First-principles data

rev-vdW-DF2//r2SCAN+rVV10 predicts that Cl2 adsorbed on Si(100)-(2×1), with one NH2 and one H on each dimer, and every NH2 on the same side of the row (coverage 0.85 per nm², reacted: split into Cl (on Si) and Cl (unbound), 1 Cl-Cl bond opened) (remark: not checked against measurements; other products may be lower) has a reactive adsorption energy from the gas (negative if exothermic) of -3.61 eV.